Calculated properties

[DFT-HSE06] rhombohedral Mg3Al3N5 (space group R-3m, No. 166): magnetic moment per atom = 0.0 μB per atom
[DFT-r2SCAN] CrMn2Pd (space group I-4m2): magnetic moment per atom = 1.1 μB per atom
[DFT-r2SCAN] orthorhombic Y2Sc3Ni3 (space group Pbcm, No. 57) (remark: the magnetic order is undecided): magnetic moment per atom = 0.0 μB per atom
[r²SCAN+U] tavorite LiV(PO4)F (remark: the magnetic order is undecided): magnetic moment per atom = 0.2 μB per atom